Ga3Al2P2Sb3(11-20) surface (R3m, rhombohedral), 8.3 Å thick film
functional: r2SCAN
mean distance to the nearest neighbour: 2.461 Å
distance between the film's outermost nuclei: 7.261 Å
shortest distance between two atoms: 2.319 Å

calcite-type FeBO3, neutral point defect V(Fe), supercell size: 40 atoms
functional: PBEsol
net spin moment of the cell: 1.998 μB
largest spin moment on one atom: 3.790 μB

Ta2Pt4Ni3 (C2/m), (001) surface, 7.5 Å film
functional: PBEsol
surface energy: 2.7 J/m2

MgGa2SnO6 (P-3m1), neutral Mg-on-Ga antisite, 40-atom cell
functional: r2SCAN
mean outward shift of the defect site's first shell of neighbours: 0.057 Å
largest shift of a host atom: 0.078 Å

TiCo6Si6 (P6/mmm), (10-11) surface, 7.3 Å film
functional: PBEsol
density of states within about 0.2 eV of the Fermi level: 0.782 states/eV per atom
largest spin moment on one atom: 0.000 μB

InAl4P2As3(010) surface (Cm, monoclinic), 8.0 Å thick film
functional: SCAN+rVV10
electron affinity: 4.2 eV

Mg2Rh3In (P4/mmm, tetragonal)
functional: rev-vdW-DF2
remark: doubtful: it includes the strain energy of another functional's geometry
formation energy: -0.2 eV/atom

CaAuAgIn (F-43m, cubic), neutral point defect Ag(In), 32-atom cell, chemical potentials of the pure elements
functional: HSE06
remark: doubtful: it includes the strain energy of another functional's geometry
formation energy: 0.5 eV

YCrO4F (C2/m, monoclinic), point defect Br(O) (site 1 of 3), 1-in-16 replacement
functional: r2SCAN
net spin moment of the cell: 1 μB
largest spin moment on one atom: 0.782 μB

Na2NiH4 (I4/mmm, tetragonal), neutral point defect V(Na), 35-atom cell, chemical potentials of the pure elements
functional: SevenNet-0 (machine-learned potential)
formation energy: 1.4 eV

Pd2NiTe2(010) surface (Ibam, orthorhombic), 16.9 Å thick film
functional: r2SCAN
density of states within about 0.2 eV of the Fermi level: 0.530 states/eV per atom

TiSiC2 (P3m1, trigonal)
functional: r2SCAN
lattice constant a: 3.237 Å
lattice constant c: 5.142 Å

stannite Cu2CdSnS4 (I-42m)
functional: HSE06
remark: doubtful
computed widest gap near the Fermi level: 1.104 eV
measured: band gap 1.4 eV (tetragonal)

Co3AgCu2 (Cm, monoclinic)
functional: PBEsol
density of states within about 0.4 eV of the Fermi level: 0.964 states/eV per atom
spin polarisation near the Fermi level: -65.34 %
largest spin moment on one atom: 1.673 μB

Pb3Sn2SeTe4 (I4/mmm, tetragonal)
functional: LDA
bulk modulus: 50 GPa

Pd4AuZn5 (P4/mmm, tetragonal), neutral point defect V(Zn) (site 2 of 3), supercell size: 40 atoms
functional: r2SCAN
density of states within about 0.4 eV of the Fermi level: 0.247 states/eV per atom

cubic MgZrF6, vanadium substituting for Zr, 1-in-4 replacement
functional: PBEsol
substitution energy: 5.0 eV

HfZrSbAs (P63mc, hexagonal), point defect Nb(Zr), 1-in-8 replacement
functional: HSE06
substitution energy: 1.6 eV

Zr2AgS4 (I41/amd, tetragonal)
functional: HSE06
density of states within about 0.4 eV of the Fermi level: 0.340 states/eV per atom

Y2RuFeSi2 (P-4m2, tetragonal), point defect Ge(Si), 1-in-8 replacement
functional: r2SCAN
substitution energy: 0.3 eV

Fe2Pd3Au(110) surface (P4/mmm, tetragonal), 7.7 Å thick film
functional: LDA
remark: doubtful
spin polarisation near the Fermi level: -64.64 %

CaMgSn (P4/nmm, tetragonal), point defect Ge(Sn), 1-in-8 replacement
functional: HSE06
remark: doubtful: it includes the strain energy of another functional's geometry
substitution energy: 0.1 eV

Cd2Hg2ZnSe5 (I-4m2), (100) surface, 8.5 Å film
functional: r²SCAN+rVV10
ionization potential: 5.7 eV

CsAlTe2(100) surface (I4/mcm, tetragonal), 4.5 Å thick film
functional: HSE06
computed smallest direct gap: 3.080 eV